First-principles data

- interstitial H near the interface of GeO2 on Ge(001), 5.0 Å into the amorphous GeO2 from interface 1, bonded to 1 O at charge +1, bonded to 1 O at charge -1: r2SCAN meta-GGA (remark: one site in one model; a metastable level in HSE06; the H stays a proton, with its electrons on the stack's own atoms; not converged with the cell's size; its depth differs with its charge; the same calculation in HSE06 missed its lab check) trap energy ET − EV for the +1/0 transition, referenced to the Ge valence band 0.15 eV
- reaction Sc(MeCp)3* → Sc(cyclo[C(CH2)CHCHCHCH])(MeCp)2* + H* on Al/Sc-terminated Al3Sc(111) precovered with 6.9 H per nm², surface cell area 2.03 nm²: harmonic transition-state theory on rev-vdW-DF2 (remark: this method missed its lab check on clean surfaces' barriers; the surface itself rearranges; the barrier may be too high, as the path starts above the reactants' lowest state; the search may have missed a lower arrangement of the layer; may be too fast, as any rise to the separated fragments isn't counted) log10 kf(200 °C) in s⁻¹ 0.4, log10 kf(300 °C) in s⁻¹ 2.5, log10 kf(400 °C) in s⁻¹ 4.1
- bilayer of α-In2Se3-type In2Te3 (fourfold side down) on α-In2Se3-type In2Te3 (fourfold side up) midway between AcBbA BcCaB and AcBbA CaAbC stacking, bottom-up stacking notation, uppercase anions: HSE06-D3(BJ) on r2SCAN+rVV10 geometries (remark: not checked against measurements; a layer's own planes slip at some shifts, so it may keep its form only by symmetry; sensitive to the layer spacing, which this method didn't relax) energy referenced to the AcBbA BcCaB stacking sequence 40.42 meV per unit cell
- bare Nb(110), ordered monolayer of the phosphonic acid C6H7O3P (R-PO(OH)2 → RPO3H* + ½ H2, R = phenyl), 5.21 molecules per nm², 2 per cell: r2SCAN+rVV10 on rev-vdW-DF2 geometries (remark: this kind of calculation missed its lab check; such changes were mostly too negative; a packing that reacted further is lower, so the layer may not last) work function shift ΔΦ on coating -2.88 eV
- c-BN, complex of a substitutional C impurity at the N site and a substitutional Mg impurity at the B site, charge +1, spin 1/2, about C1 symmetry, nucleus: N with 4 B at 1.55 to 1.58 Å, 2.39 Å from the atom with the most spin: HSE06 hybrid DFT (remark: probably depends on the cell's size) ¹⁴N Fermi contact hyperfine constant 4.39 MHz, axial part b of the ¹⁴N hyperfine interaction (A∥ = a_iso + 2b) 3.72 MHz, ¹⁴N quadrupole coupling constant e²qQ/h 0.47 MHz, electric field gradient asymmetry parameter 0.35, Voronoi spin population of the atom 0.058 electrons, Ns↑ − Ns↓ in the atom's PAW sphere 0.002 electrons
- a parallel bilayer of GaSe-type AlSe on HfSe2 sliding from AbC AbbA to AbC BccB stacking, sites lettered from the bottom, anions in capitals, strained to a common lattice: DFT-LDA (remark: not checked against measurements) a-axis lattice constant 3.685 Å, change in the electrostatic potential step (top vacuum minus bottom vacuum) -98.0 mV, magnitude of ΔP_2D/2 on switching (out-of-plane dipole per unit area) 0.434 pC/m, E_barrier for interlayer sliding out of AbC AbbA stacking 26.01 meV per unit cell, area-normalized sliding barrier for sliding away from AbC AbbA stacking 2.211 meV Å⁻², sliding barrier height leaving AbC BccB stacking 5.06 meV per unit cell
- monoclinic ZrO2, complex of a substitutional F impurity at the O site and a substitutional Hf impurity at the Zr site, charge 0, spin 1/2, on the O site with 3 Zr at a mean 2.09 Å, about C1 symmetry, nucleus: Hf with 6 O at 2.04 to 2.24 Å and 1 F at 2.12 Å, part of the defect, 4.18 Å from the atom with the most spin: HSE06 hybrid DFT (remark: hardly checked against measurements for such a metal; the isotropic part lacks core polarization) ¹⁷⁷Hf principal hyperfine coupling constant (smallest in magnitude) -0.51 MHz, ¹⁷⁷Hf principal hyperfine coupling constant (middle by magnitude) -0.57 MHz, hafnium-177 hyperfine interaction tensor eigenvalue farthest from zero -0.72 MHz
- SiH2Cl2 adsorbed on bare Au(111), coverage 0.86 per nm², intact: r2SCAN+rVV10 (remark: the real surface's reconstruction is left out) closest-contact distance between adsorbate H and surface Au atoms not bonded to each other 2.51 Å, largest change in silicon-hydrogen bond length on adsorption 0.011 Å, largest change in silicon-chlorine bond length on adsorption 0.006 Å
- amorphous SiO2 slab bearing 4.1 OH per square nanometer of surface, band of the O-H stretch of hydrogen-bonded OH bonded to Si (one mode per cell) at the reacting site after the step O-H* + O-HfI3* → (O)2HfI2* + HI (earlier: HfI4 binds at O-H and loses I as HI), cell area 1.5 nm²: rev-vdW-DF2 (remark: such values missed their lab check in r2SCAN+rVV10; one small patch, and a learned potential made the glass; the product may have lower forms) harmonic wavenumber 3401 1/cm
- 5 Ti(C6H6)2(g) + 3 SiCl4(g) + 6 H2(g) → Ti5Si3(s) + 10 C6H6(g) + 12 HCl(g): RPBE//rev-vdW-DF2 (remark: this method missed its lab check, putting depositions too far uphill) electronic energy of reaction -0.03 eV, reaction free energy at 200 °C with each gas at 1 bar -5.61 eV, reaction free energy at 300 °C with each gas at 1 bar -6.80 eV, reaction free energy at 400 °C with each gas at 1 bar -7.97 eV
- a shorted capacitor of polar (Pca21) Hf0.5Zr0.5O2 (001) between O-ended RuO2(100) electrodes, 8 cation planes thick, ordered alloy, rutile RuO2 strained to fit the film, abrupt single-domain model, polarization counted from cubic fluorite, with 1/2 O removed and 1/2 N added for each outermost cation at its top interface, at the bottom electrode: spin-polarized r2SCAN+rVV10 on geometries relaxed without spin (remark: the same calculation in r2SCAN+rVV10 missed its lab check; an electrode reconstructed; sensitive to spin; includes any change in the interface's bonding) switching-induced shift of the electron injection barrier (P away from minus toward the electrode) 1.97 eV
- In_P near the pseudomorphic In0.5Ga0.5As/InP(001) heterointerface, 8.1 Å from interface 1 on the InP side, site with 4 In neighbors: HSE06 hybrid DFT (remark: one site in one model; this method missed its lab check) E(0/-1) − EV, with EV of InP 0.93 eV, (0/-1) charge transition level below the CBM of InP 0.39 eV
- amorphous gallium zinc oxide with an atomic Ga:Zn ratio of 1:2, Ga atom (with a share of the trapped electrons; neighbours O at 1.91 and 1.93 Å; nearest metal Zn at 2.57 Å; 2.3 Å from the defect) at an O vacancy holding one H (charge -1; as H on metal; the missing O was bonded to 1 Ga and 3 Zn; nearest metals Zn at 1.8 Å, Zn at 1.9 Å, Ga at 2.3 Å, Zn at 2.4 Å and Zn at 3.3 Å): LAK on r2SCAN geometries (remark: such values missed their lab check; a learned potential made the glass; metals trap two of the electrons, and in HSE06 such forms are almost never as stable as charge +1; includes a lasting rearrangement of the glass) ⁷¹Ga quadrupole coupling constant (C_Q) 48.8 MHz, quadrupolar asymmetry parameter ηQ 0.85
- hydroxylated monoclinic HfO2(-111) surface (2.3 terminal OH/nm², 2.3 bridging OH/nm²), surface O atom (bonded to H and 3 Hf; donating an H bond to Cl; 1.1 Å below the adsorbate-free surface's top heavy atom) beside reacted SiMeCl3 (split into CH3Cl2Si (on Hf and O) and Cl (on Hf)), 0.76 nm⁻² coverage: HSE06 ΔSCF on r2SCAN+rVV10 geometries (remark: its lab check passed, but had no case like this; other products may be lower) binding energy Eb of the oxygen 1s level with respect to the vacuum level of the surface without adsorbates (calibrated to one measured line) 536.89 eV, O 1s core-level shift with respect to the substrate line 1.70 eV
- (V_N + 2F) defect near the interface of SiO2 on the polar surfaces of GaN, depth 1.3 Å in the GaN, Ga-polar (0001) face against SiO2, interface 1: HISS (remark: one site in one model; the defect moves or rebonds away from this site; includes a wider rearrangement of the stack; a lower state of another sort isn't counted; its rebonding leaves an atom further out short of a bond; not checked against measurements) energy to remove 2 F atoms to the free-atom limit, Fermi level at the top of the GaN valence band 4.69 eV, E_bind (positive = bound) referenced to 2 F atoms in vacuum, EF = (E_VBM + E_CBM)/2 of GaN 8.75 eV
- Cu (Fm-3m), Ni-Cl pair (Ni on Cu's site and Cl on Cu's site), 108-site supercell, 3.72 Å apart, on lattice sites 3.57 Å apart, sharing 4 host neighbours: PBEsol on rescaled r2SCAN geometries (remark: the same calculation in r2SCAN missed its lab check on indium's pairs in Cu and Ag) binding energy of the complex (positive if association is favoured) -0.016 eV